Calculated properties

| crystal | case | theory | remark | result |
|---|---|---|---|---|
| surface reaction CCHCHC(C)O_ads → CCHCHCC_ads + O_ads on single-crystal Ir(211) | - | harmonic transition-state theory on rev-vdW-DF2 | this method missed its lab check on barriers; the barrier may be far too high, as the path may not begin at the reactant's lowest pose | log10 of the forward rate constant in s⁻¹ (200 °C) -2.6; log10 of the forward rate constant in s⁻¹ (300 °C) 0.2; log10 of the forward rate constant in s⁻¹ (400 °C) 2.2; log10 of the backward rate constant in s⁻¹ (300 °C, per site at unit coverages) -2.0 |
| step in which adsorbed CH2CH(C)O and adsorbed O react to give adsorbed CHCH(C)O and adsorbed OH on Mo(111) | - | harmonic transition-state theory on optB88-vdW//rev-vdW-DF2 | the same calculation in rev-vdW-DF2 missed its lab check on barriers | log10 of the forward rate constant in s⁻¹ (200 °C, per site at unit coverages) -2.7; log10 of the forward rate constant in s⁻¹ (300 °C, per site at unit coverages) 0.0; log10 of the forward rate constant in s⁻¹ (400 °C, per site at unit coverages) 2.0; log10 of the backward rate constant in s⁻¹ (300 °C, per site at unit coverages) 1.9 |
| HCO* → CH* + O* on the N-terminated ε-TaN(10-11) surface | - | harmonic transition-state theory on r2SCAN+rVV10//rev-vdW-DF2 | the same calculation in rev-vdW-DF2 missed its lab check on barriers | log10 of the forward rate constant in s⁻¹ (200 °C) 0.4; log10 of the forward rate constant in s⁻¹ (300 °C) 2.7; log10 of the forward rate constant in s⁻¹ (400 °C) 4.3; log10 of the backward rate constant in s⁻¹ (300 °C, per site at unit coverages) -11.3 |
| reaction Ta((CH3)3CN)(N(CH3)2)3* → Ta(CH3C(CH2)(CH3)N)(N(CH3)2)3* + H* on Al-terminated Al3Ta(110) | - | harmonic transition-state theory on r2SCAN+rVV10//rev-vdW-DF2 | the same calculation in rev-vdW-DF2 missed its lab check on barriers | log10 of the forward rate constant in s⁻¹ (200 °C) -0.2; log10 of the forward rate constant in s⁻¹ (300 °C) 2.1; log10 of the forward rate constant in s⁻¹ (400 °C) 3.7; log10 of the backward rate constant in s⁻¹ (300 °C, per site at unit coverages) 3.0; log10 of the reaction probability per collision from the gas (300 °C) 0.0 |
| elementary step NbF5* + SiCl3* → NbF4* + SiCl3F* on Si-terminated NbSi2(10-12) | - | harmonic transition-state theory on optB88-vdW//rev-vdW-DF2 | the same calculation in rev-vdW-DF2 missed its lab check on barriers; further bonds break past the saddle | log10 of the forward rate constant in s⁻¹ (200 °C, per site at unit coverages) 8.4; log10 of the forward rate constant in s⁻¹ (300 °C, per site at unit coverages) 9.2; log10 of the forward rate constant in s⁻¹ (400 °C, per site at unit coverages) 9.8; log10 of the backward rate constant in s⁻¹ (300 °C, per site at unit coverages) 6.1 |
| reaction Ni(EtCp)* → Ni* + (EtCp)* on Al/Ni-terminated NiAl(110) | - | harmonic transition-state theory on optB88-vdW//rev-vdW-DF2 | the same calculation in rev-vdW-DF2 missed its lab check on barriers | log10 of the forward rate constant in s⁻¹ (200 °C) -5.5; log10 of the forward rate constant in s⁻¹ (300 °C) -2.2; log10 of the forward rate constant in s⁻¹ (400 °C) 0.0; log10 of the backward rate constant in s⁻¹ (300 °C, per site at unit coverages) 11.1 |
| elementary step CHC* → C2* + H* on N-covered Ru(0001) with 5.9 preadsorbed N atoms per nm² | surface cell area 1.02 nm² | harmonic transition-state theory on r2SCAN+rVV10//rev-vdW-DF2 | the same calculation in rev-vdW-DF2 missed its lab check on clean surfaces' barriers; the layer rearranges into a higher form than its reference, and a lower one may exist | log10 of the forward rate constant in s⁻¹ (200 °C) -4.4; log10 of the forward rate constant in s⁻¹ (300 °C) -1.2; log10 of the forward rate constant in s⁻¹ (400 °C) 1.0; log10 of the backward rate constant in s⁻¹ (300 °C, per site at unit coverages) 3.6 |
| reaction SiCl2OCH(CH2N(CH3)2)(CH3)* → dmap* + SiCl2* on Ni/Si-terminated NiSi(010) (axes b < a < c) | dmap: 1-dimethylamino-2-propoxide | harmonic transition-state theory on RPBE//rev-vdW-DF2 | the surface itself rearranges | log10 of the forward rate constant in s⁻¹ (200 °C) 4.8; log10 of the forward rate constant in s⁻¹ (300 °C) 6.3; log10 of the forward rate constant in s⁻¹ (400 °C) 7.4 |
| H-elimination step cyclo[CCH2CH2CH(O)CHCH2CH2CH]* → cyclo[CCH(O)CH2CH2CCHCH2CH2]* + H* on an Rh(211) slab | - | harmonic transition-state theory on r2SCAN+rVV10//rev-vdW-DF2 | the same calculation in rev-vdW-DF2 missed its lab check on barriers; the slab's lower magnetic state isn't used | log10 of the forward rate constant in s⁻¹ (200 °C) 12.1; log10 of the forward rate constant in s⁻¹ (300 °C) 12.3; log10 of the forward rate constant in s⁻¹ (400 °C) 12.5; log10 of the backward rate constant in s⁻¹ (300 °C, per site at unit coverages) 6.5 |
| dissociation of adsorbed BO into adsorbed B and O on Al/Ir-terminated IrAl(110) | - | harmonic transition-state theory on optB88-vdW//rev-vdW-DF2 | the same calculation in rev-vdW-DF2 missed its lab check on barriers | log10 of the forward rate constant in s⁻¹ (200 °C) -6.5; log10 of the forward rate constant in s⁻¹ (300 °C) -3.1; log10 of the forward rate constant in s⁻¹ (400 °C) -0.8; log10 of the backward rate constant in s⁻¹ (300 °C, per site at unit coverages) 5.6 |
| reaction Mo(N(CH3)2)* + H* → Mo* + HN(CH3)2* on Si-terminated Mo3Si(110) | - | harmonic transition-state theory on rev-vdW-DF2 | this method missed its lab check on barriers; the saddle is only one stage's, and another may be higher; DFT didn't follow the whole path | log10 of the forward rate constant in s⁻¹ (200 °C, per site at unit coverages) -1.0; log10 of the forward rate constant in s⁻¹ (300 °C, per site at unit coverages) 1.6; log10 of the forward rate constant in s⁻¹ (400 °C, per site at unit coverages) 3.5; log10 of the backward rate constant in s⁻¹ (300 °C, per site at unit coverages) 4.7 |
| dissociation of adsorbed CNH2 into adsorbed CNH and H on Si/Ti-terminated C54 TiSi2(131) (a < b < c setting) | - | harmonic transition-state theory on rev-vdW-DF2 | this method missed its lab check on barriers | log10 of the forward rate constant in s⁻¹ (200 °C) 1.7; log10 of the forward rate constant in s⁻¹ (300 °C) 3.7; log10 of the forward rate constant in s⁻¹ (400 °C) 5.2; log10 of the backward rate constant in s⁻¹ (300 °C, per site at unit coverages) 3.9 |
| CH2NH2* decomposition to CHNH2* + H* over Mo/N-terminated β-Mo2N(001) | - | harmonic transition-state theory on rev-vdW-DF2 | this method missed its lab check on barriers; the program warned about an electronic state | log10 of the forward rate constant in s⁻¹ (200 °C) 6.4; log10 of the forward rate constant in s⁻¹ (300 °C) 7.4; log10 of the forward rate constant in s⁻¹ (400 °C) 8.2 |
| step in which adsorbed CH2C(O)CHC(CH2)O and adsorbed O react to give adsorbed CH2C(O)CHC(CH)O and adsorbed OH on Co(0001) | - | harmonic transition-state theory on optB88-vdW//rev-vdW-DF2 | the same calculation in rev-vdW-DF2 missed its lab check on barriers | log10 of the forward rate constant in s⁻¹ (200 °C, per site at unit coverages) -2.6; log10 of the forward rate constant in s⁻¹ (300 °C, per site at unit coverages) 0.2; log10 of the forward rate constant in s⁻¹ (400 °C, per site at unit coverages) 2.1; log10 of the backward rate constant in s⁻¹ (300 °C, per site at unit coverages) 4.7 |
| elementary step CH3C(CH2)NC(CH3)NC(CH2)CH3* → CH3C(CH2)NC(CH3)NCCH3* + CH2* on Ni-terminated δ-phase Ni2Si(100) (b < a < c setting) | - | harmonic transition-state theory on rev-vdW-DF2 | this method missed its lab check on barriers | log10 of the forward rate constant in s⁻¹ (200 °C) -3.2; log10 of the forward rate constant in s⁻¹ (300 °C) -0.3; log10 of the forward rate constant in s⁻¹ (400 °C) 1.8; log10 of the backward rate constant in s⁻¹ (300 °C, per site at unit coverages) 9.1 |
| dissociation of adsorbed SiBrCl3 into SiCl3* and Br* on Si-terminated t-WSi2(112) (tetragonal) | - | harmonic transition-state theory on optB88-vdW//rev-vdW-DF2 | the same calculation in rev-vdW-DF2 missed its lab check on barriers | log10 of the forward rate constant in s⁻¹ (200 °C) 8.4; log10 of the forward rate constant in s⁻¹ (300 °C) 9.1; log10 of the forward rate constant in s⁻¹ (400 °C) 9.6; log10 of the backward rate constant in s⁻¹ (300 °C, per site at unit coverages) -5.1; log10 of the reaction probability per collision from the gas (300 °C) -3.0 |
| the reaction CHOH* → COH* + H* on Co/Si-terminated CoSi2(110) | - | harmonic transition-state theory on RPBE//rev-vdW-DF2 | - | log10 of the forward rate constant in s⁻¹ (200 °C) 2.9; log10 of the forward rate constant in s⁻¹ (300 °C) 4.7; log10 of the forward rate constant in s⁻¹ (400 °C) 5.9; log10 of the backward rate constant in s⁻¹ (300 °C, per site at unit coverages) 7.5 |
| the reaction AlH3Cl* + Cu* → AlH2Cl* + CuH* on Cu(111) | - | harmonic transition-state theory on r2SCAN+rVV10//rev-vdW-DF2 | the same calculation in rev-vdW-DF2 missed its lab check on barriers; the saddle is only one stage's, and another may be higher; DFT didn't follow the whole path | log10 of the forward rate constant in s⁻¹ (200 °C, per site at unit coverages) 12.0; log10 of the forward rate constant in s⁻¹ (300 °C, per site at unit coverages) 12.2; log10 of the forward rate constant in s⁻¹ (400 °C, per site at unit coverages) 12.4; log10 of the backward rate constant in s⁻¹ (300 °C, per site at unit coverages) 12.5 |
| the reaction Al(Me-amd)(CH3)* → Al(CH3)* + Me-amd* on Ni(111) | Me-amd: N,N'-dimethylacetamidinate | harmonic transition-state theory on r2SCAN+rVV10//rev-vdW-DF2 | the same calculation in rev-vdW-DF2 missed its lab check on barriers | log10 of the forward rate constant in s⁻¹ (200 °C) 9.8; log10 of the forward rate constant in s⁻¹ (300 °C) 10.4; log10 of the forward rate constant in s⁻¹ (400 °C) 10.9; log10 of the backward rate constant in s⁻¹ (300 °C, per site at unit coverages) 9.8 |
| decomposition of adsorbed Ti(CH3C(CH2)CH3)Cl3 into adsorbed TiCl3 and adsorbed CH3C(CH2)CH3 on the Al-terminated (110) surface of Al3Ti | - | harmonic transition-state theory on r2SCAN+rVV10//rev-vdW-DF2 | the same calculation in rev-vdW-DF2 missed its lab check on barriers; may include the slab's own magnetism; the barrier may be far too high, as the path may not begin at the reactant's lowest pose | log10 of the forward rate constant in s⁻¹ (200 °C) 8.7; log10 of the forward rate constant in s⁻¹ (300 °C) 9.6; log10 of the forward rate constant in s⁻¹ (400 °C) 10.3; log10 of the backward rate constant in s⁻¹ (300 °C, per site at unit coverages) 8.0 |
| the reaction MoO2Cl2* + SiH3* → MoO2Cl* + SiH3Cl* on Si-terminated tetragonal MoSi2(112) | - | harmonic transition-state theory on optB88-vdW//rev-vdW-DF2 | the same calculation in rev-vdW-DF2 missed its lab check on barriers; only an estimate, as no saddle converged | log10 of the forward rate constant in s⁻¹ (200 °C, per site at unit coverages) -20.7; log10 of the forward rate constant in s⁻¹ (300 °C, per site at unit coverages) -14.7; log10 of the forward rate constant in s⁻¹ (400 °C, per site at unit coverages) -10.6 |
| Ti(NH2)I4* dissociation into TiI4* and NH2* on the N/Ti-terminated TiN(100) surface | - | harmonic transition-state theory on RPBE//rev-vdW-DF2 | - | log10 of the forward rate constant in s⁻¹ (200 °C) 0.7; log10 of the forward rate constant in s⁻¹ (300 °C) 2.8; log10 of the forward rate constant in s⁻¹ (400 °C) 4.3 |
| reaction Al(CH3CH(CH3)O)(N(CH3)2)2* → Al(N(CH3)2)2* + CH3CH(CH3)O* on Al-terminated γ-TiAl(110) | - | harmonic transition-state theory on rev-vdW-DF2 | this method missed its lab check on barriers | log10 of the forward rate constant in s⁻¹ (200 °C) 6.0; log10 of the forward rate constant in s⁻¹ (300 °C) 7.4; log10 of the forward rate constant in s⁻¹ (400 °C) 8.3; log10 of the backward rate constant in s⁻¹ (300 °C, per site at unit coverages) 6.2; log10 of the reaction probability per collision from the gas (300 °C) 0.0 |
| SiI2* -> SiI* + I* on PtSi(011) with Si termination, in the b < a < c setting | - | harmonic transition-state theory on rev-vdW-DF2 | this method missed its lab check on barriers | log10 of the forward rate constant in s⁻¹ (200 °C) 12.1; log10 of the forward rate constant in s⁻¹ (300 °C) 12.1; log10 of the forward rate constant in s⁻¹ (400 °C) 12.2; log10 of the backward rate constant in s⁻¹ (300 °C, per site at unit coverages) 7.8; log10 of the reaction probability per collision from the gas (300 °C) 0.0 |
| SiI2N(C(CH3)(NCH3))(CH3)(a) fragmentation to SiIN(C(CH3)(NCH3))(CH3)(a) + I(a) on (111)-oriented NiSi2 with a terminating layer of Si | - | harmonic transition-state theory on rev-vdW-DF2 | this method missed its lab check on barriers; no saddle was found on the path | log10 of the forward rate constant in s⁻¹ (200 °C) 13.0; log10 of the forward rate constant in s⁻¹ (300 °C) 13.1; log10 of the forward rate constant in s⁻¹ (400 °C) 13.1; log10 of the backward rate constant in s⁻¹ (300 °C, per site at unit coverages) 9.5 |
| reaction Cu(dmap)* → Cu* + dmap* on Al-terminated θ-CuAl2(001) | dmap: 1-dimethylamino-2-propoxide | harmonic transition-state theory on rev-vdW-DF2 | this method missed its lab check on barriers; the saddle has no imaginary mode on a rigid slab; the surface itself rearranges | log10 of the forward rate constant in s⁻¹ (200 °C) 8.3; log10 of the forward rate constant in s⁻¹ (300 °C) 9.0; log10 of the forward rate constant in s⁻¹ (400 °C) 9.6 |